Calculated properties

| crystal | space group | system | method | remark | result |
|---|---|---|---|---|---|
| RuCl4 on Al-precovered Ru(0001) (13.8 Al/nm²) | - | 1.02 nm² cell | rev-vdW-DF2 | - | q_Bader(ads) -3.06 e; adsorbate-induced work function change 0.19 eV; maximum harmonic vibrational wavenumber of the adsorbate 277 1/cm |
| reaction Rh(cod)(Cp)* → Rh(cod)* + (Cp)* on Rh(211) precovered with 1.1 (Cp) per nm² | - | 1.78 nm² cell, cod: 1,5-cyclooctadiene | harmonic transition-state theory on RPBE//rev-vdW-DF2 | may be too fast, as any rise to the separated fragments isn't counted | common logarithm of the reaction probability per surface collision from the gas phase at 300 °C, layer blocking not included -18.5 |
| amorphous Ga-Zn oxide (Ga:Zn = 1:5) | - | Zn atom (bonded to 4 O at 1.90 to 2.16 Å), defect-free, quenched sample 6 | DFT-r2SCAN | such values missed their lab check; a learned potential made the glass | ⁶⁷Zn C_Q -19.4 MHz; quadrupole asymmetry parameter η 0.66 |
| Cu(110) at zero adsorbate coverage | - | etch step CH3F(g) → CH3 (on 2 Cu) + F (on 2 Cu) (CH3F breaking its C-F bond), 1.08 nm² cell | r2SCAN+rVV10 | not checked against measurements; its electronic state is in doubt | forward activation barrier starting from the adsorbed reactant 1.13 eV; transition state energy with respect to the separated reactants 0.78 eV; reverse activation barrier, Ea,rev 2.13 eV; overall barrier (largest rise from any state to a later one) 1.13 eV |
| WCl5* dissociation into WCl4* and Cl* on the Si-terminated (112) surface of tetragonal WSi2 with 5.6 preadsorbed I atoms per nm² | - | 1.24 nm² cell | r2SCAN+rVV10//rev-vdW-DF2 | the same calculation in rev-vdW-DF2 missed its lab check on clean surfaces' barriers; the layer has a lower arrangement that the search missed; the surface itself rearranges; the layer rearranges into a higher form than its reference, and a lower one may exist; may include a further rebuilding of the surface; any barrier to entering the layer is left out | ETS − E(gas-phase reactant) -0.45 eV |
| Si(110), with one H on each top Si atom | - | etch step (*Si)(*SiH)2SiF + H2O2(g) → (*Si)(*SiH)SiF(OH) + *SiH(OH) (H2O2 breaking the Si-Si chain bond), 1.25 nm² cell | r2SCAN+rVV10 | - | Si-O bond length of the shorter new bond in the product structure 1.64 Å; interatomic distance of the longer newly formed Si-O bond in the product 1.68 Å |
| CH3CH2I* → CH3CHI* + H* on Mo(110) precovered with 4.5 N(CH3)2/nm² | - | 1.12 nm² cell | rev-vdW-DF2 | this method missed its lab check on clean surfaces' barriers; the layer rearranges into a higher form than its reference, and a lower one may exist; the clean surface's value is doubtful; a reactant or product has no intact minimum; further bonds break past the saddle | ΔΔE_TS (covered − clean, each vs. gas phase) 2.34 eV |
| acetylacetone (enol) adsorbed on bare anatase TiO2(001) | - | coverage 0.78 per nm², reacted: split into C5H7O2 (on O and Ti) and H (on O), 1 O-H bond opened | RPBE-D3//r2SCAN+rVV10 | the real surface's reconstruction is left out; the surface is metastable, as it has a lower form; other products may be lower | energy change on reactive adsorption of the gas-phase molecule (negative if exothermic) -2.33 eV |
| S on Si's site with added H near the interface of Si4O5N2 on Si(001) | - | 2.9 Å into the Si from interface 1 | DFT-r2SCAN | one site in one model; shallow levels aren't counted | stable charge state q for EF = EV (Si) 1 e; stable charge state with the Fermi level at the conduction band minimum of Si 0.00 e |
| a parallel bilayer of WSi2N4 midway between AbBcBbA BcCaCcB and AbBcBbA CaAbAaC stacking | - | under a vertical pressure of 8 GPa, sites lettered from the bottom, anions in capitals | DFT (LDA) | not checked against measurements | energy (enthalpy) relative to AbBcBbA BcCaCcB stacking 39.85 meV per unit cell; d_int (distance between the layers' facing atomic planes) 2.616 Å |
| hydroxylated wurtzite ZnO(10-10), with 3.0 terminal OH, 3.0 bridging OH and 3.0 H2O per nm² | - | O atom (in ClMoO2; bonded to Mo; one of 2 alike) of reacted MoO2Cl2 (split into ClHMoO3 (with OH from the slab, with no bond to the surface) and Cl (on Zn)), coverage 0.75 per nm² | HSE06 ΔSCF on r2SCAN+rVV10 geometries | not checked against measurements; other products may be lower; less sure, as electrons probably drifted into a level that the hole pulls down | O 1s XPS chemical shift referenced to the O atom bonded to Mo in the free MoO2Cl2 molecule -2.14 eV |
| amorphous In-Ga-Zn oxide (In:Ga:Zn = 1:3:6) | - | O atom (neighbours Ga at 1.94 Å (which has 4 O), Zn at 2.00 Å (4 O), Zn at 2.05 Å (3 O), Zn at 2.10 Å (3 O); 2.64 Å from the defect) at interstitial H (charge -1; as H on metal; nearest metals Zn at 1.6 Å, Zn at 1.7 Å, Zn at 2.9 Å, Zn at 3.1 Å and Zn at 3.2 Å) | DFT-r2SCAN | such values missed their lab check; a learned potential made the glass; usually not the lowest form at this charge; includes a lasting rearrangement of the glass; the sign means little, as η is near 1 | ¹⁷O C_Q -2.37 MHz; quadrupole asymmetry parameter η 0.91 |
| Ta(110) (clean surface) | - | ordered monolayer of the amine C12H27N (R-NH2 → RNH2*, R = dodecyl), 5.21 molecules per nm², 2 per cell | rev-vdW-DF2 | - | N_gauche in the tails 0 per cell; mean number of surface anchoring bonds 1 per molecule; average adsorbate–substrate bond length d(N–Ta) 2.35 Å |
| perovskite compound GdScO3 | - | (110) film at 0% biaxial strain, space group P-1 | DFT-PBEsol | not checked against measurements | softest optical mode frequency at Γ (20 atoms per cell, LO-TO splitting not included) 80 1/cm; highest Γ-point optical phonon frequency (20-atom cell, without LO-TO splitting) 664 1/cm |
| anatase TiO2 with 1 La for Ti and 1 Cl for O in 16 formula units | - | lowest arrangement found, stress-free, space group P1, the ideal anatase cell's axes a ≤ b | DFT (LDA) | the same calculation in r2SCAN+rVV10 missed its lab check; the cell is polar, so this may be a frozen ferroelectric's response | wavenumber of the soft transverse optical phonon polarised along a 254 1/cm; soft phonon frequency for polarization along b 289 1/cm; soft TO mode frequency for E ∥ c 300 1/cm; ratio of the soft-mode dielectric strength to the ionic permittivity along a 0.22; soft-mode fraction of the ionic dielectric tensor component ε_ion,bb 0.11; soft-mode share of the c-axis lattice permittivity 0.20 |
| elementary step *Al(C2H5)2(acac) → *Al(C2H5)2 + *acac on the Al/Ru termination of RuAl(110) | - | acac: acetylacetonate | r2SCAN+rVV10//rev-vdW-DF2 | this method puts whole depositions too far uphill; the slab's lower magnetic state isn't used | reaction energy with each species adsorbed separately 0.52 eV |
| As2Se3 in non-crystalline form | - | one N2 molecule | PBE0-D3(BJ) on r2SCAN+rVV10 geometries | not checked against measurements; a learned potential made the glass | energy of solution at the energetically preferred site (w.r.t. the free gas, negative means bound, median of 5 model cells) -0.19 eV |
| CdTe (F-43m) with I on 6.25% of the Te sites (9.0×10²⁰ cm⁻³) | - | periodic array of neutral dopants, at the undoped r2SCAN+rVV10 lattice, no spin-orbit coupling | DFT-r2SCAN | the same calculation in HSE06 missed its lab check | optical band gap widening of the undoped host with the same number of electrons in the rigid-band model 1.275 eV; Drude effective mass of the dopant-free host with as many conduction electrons, modelled with rigid bands 0.368 m0; unscreened Drude plasma frequency of the pure host with equivalent rigid-band electron doping 1.84 eV |
| WN | Pm-3m | dissolved Cd, rich limits set by the pure elements or spontaneous vacancies, ignoring other compounds | optB86b-vdW on r2SCAN geometries | not checked against measurements | activation energy for interstitial diffusion at equilibrium under W-rich conditions, referenced to the most stable site 4.88 eV; activation energy for interstitial diffusion at equilibrium under N-rich conditions, referenced to the most stable site 5.96 eV |
| a shorted capacitor of polar (Pca21) Hf0.5Zr0.5O2 (001) between O-ended RuO2(100) electrodes | - | 8 cation planes thick, ordered alloy, rutile RuO2 strained to fit the film, abrupt single-domain model, polarization counted from cubic fluorite, with 1 O added for each outermost cation at its top interface, polarized toward the top interface | PBEsol on r2SCAN+rVV10 geometries | the same calculation in HSE06 missed its lab check; carriers spilled into the film in r2SCAN+rVV10, so barriers and fields reflect a pinned band edge, not the interface | n-type Schottky barrier with polarisation pointing away from the interface 3.15 eV; electron injection barrier at the electrode to which the polarization points 4.57 eV; Φp (P pointing away from the interface) 0.96 eV; hole Schottky barrier height with polarization pointing toward the interface -0.47 eV |
| (101)-oriented α-cristobalite SiO2 with a single-silanol surface concentration of 4.9 × 10¹⁴ cm⁻² | - | N atom (in H5N2Si; bonded to 2 H and N; accepting an H bond from O, donating an H bond to O) of the adsorbed product of the step O-SiH3* + N2H4 → O-SiH2(NHNH2)* + H2 (earlier: SiH3(NiPr2) binds at O-H and loses NiPr2 as HNiPr2), coverage 0.61 per nm² | r2SCAN+rVV10 | the product may have lower forms | smallest bond length d(N–H) 1.01 Å; max. N-H bond distance 1.02 Å; d_N-N 1.43 Å; H-to-acceptor distance in the hydrogen bond received from oxygen 1.71 Å; H···O distance of the donated hydrogen bond 2.27 Å; height relative to the topmost heavy atom of the surface before adsorption 1.6 Å |
| a single Na adatom on bare monoclinic ZrO2(-111) | - | - | rev-vdW-DF2 | the same calculation in r2SCAN+rVV10 missed its lab check on barriers | ΔE_hop, easy direction 0.425 eV; activation energy for adatom hopping in the second easiest direction 0.492 eV |
| H-terminated Ge(001)-(2×1) | - | reaction SiH3(g) + H* → SiH4(g) (abstraction by a radical) at a surface Sn atom next to Ge, 2.56 nm² cell | HSE06-D3(BJ)//r2SCAN+rVV10 with a ωB97M-V cluster correction | r2SCAN+rVV10 missed its lab check on barriers; no saddle was found | max(Ej − Ei) over all states i and later states j of the reaction path, including the desorbed state 0.29 eV |
| scandium trialuminide | Pm-3m | Zr randomly substituted for Sc, 2.9 per 100 lattice sites, or 12% of the Sc sites | LDA on PBEsol geometries | - | density of states at the Fermi level 0.33 states/(eV atom) |
| zircon-type hafnium silicate | - | F at the O position paired with P at the Si position, charge 0 | DFT-r2SCAN | - | Bader charge of one O atom 1.5 Å from the defect center -1.46 e; O Bader charge averaged over 2 atoms located 1.8 Å from the center of the defect -1.45 e; Bader charge of one Hf atom 2.7 Å from the defect center 2.77 e; O Bader charge averaged over 2 atoms located 3.1 Å from the center of the defect -1.48 e; O Bader charge averaged over 2 atoms located 3.5 Å from the center of the defect -1.48 e; Bader charge of one Hf atom 3.5 Å from the defect center 2.75 e |
| activated complex in the gas-phase protolytic reaction between RuCl4 and HCOOH that yields Ru(HCOO)Cl3 and HCl | - | triplet path | ωB97X-D3(BJ) | - | r_H–Cl (forming bond) 1.35 Å; MBO of the forming H–Cl bond 0.80 |
| gallium antimonide | F-43m | in shear on (001) along [100], other stresses relaxed | DFT-r2SCAN | - | strain energy at 1.4% shear strain 0.8 meV/atom; strain energy at 3.5% shear strain 4.8 meV/atom; strain energy at 7% shear strain 19.1 meV/atom; strain energy at 10.5% shear strain 42.5 meV/atom; strain energy at 14% shear strain 74.2 meV/atom; strain energy at 17.5% shear strain 113.0 meV/atom |
| bare rutile SnO2(110) | - | ordered monolayer of the thiol C11H22S (R-SH → RS* + H*, R = undec-10-enyl, H* on a surface anion), 3.11 molecules per nm², 2 per cell | optB88-vdW on rev-vdW-DF2 geometries | this kind of calculation missed its lab check; sensitive to the slab's thickness; such changes were mostly too negative | WF shift vs. uncoated substrate (flat-band vacuum-level step) -1.21 eV |
| SiH3N(CH3)2 on Ni-terminated δ-Ni2Si(100) (b < a < c setting) with 3.8 N(CH3)2 nm⁻² preadsorbed | - | 1.05 nm² cell | RPBE//rev-vdW-DF2 | a rough estimate, and no saddle; the path's top lies elsewhere | energy for the molecule to squeeze through the adlayer, with the gas-phase molecule as zero 1.75 eV |
| alpha-alumina | R-3c | C at the O position paired with Zr at the Al position, charge -1, atom: C with 3 Al at 1.86 to 1.95 Å and 1 Zr at 1.96 Å, part of the defect | DFT-r2SCAN | - | C Bader charge q (ground state) -2.41 e |
| breaking of the silicon-oxygen (Si-O) bond of the SiGe model cluster Si(GeH3)3-OH by OH⁻ in water | - | 3 further explicit waters, etchant at 1 mol/L, associative path | ωB97M-V/C-PCM//B3LYP-D4 | this method missed its lab check | Gibbs free energy of association of the separated reactants into the reactant complex at 25 °C -17.3 kJ mol⁻¹; G_rel of the Si–O bond-forming, H-transfer transition state TS1 (25 °C, zero at separated reactants) 33.6 kJ mol⁻¹; free energy of the adduct intermediate relative to the isolated reactants at 25 °C -7.2 kJ mol⁻¹; free energy of the second transition state (Si–O bond breaking and hydrogen transfer) with respect to the isolated reactants at 25 °C 31.9 kJ mol⁻¹; ΔG of the product complex vs. separated reactants (25 °C) -19.3 kJ mol⁻¹ |
| tantalum nitride | P-62m | In diffusion via vacancies, on Ta's site, paired with a vacancy of Ta | DFT-r2SCAN | - | net Bader charge of the In atom in the transition state 1.63 e; μ(In) at the transition state 0 Bohr magnetons; saddle-point relaxation volume 3.9 Å³; shortest In–N separation in the transition-state geometry 2.23 Å |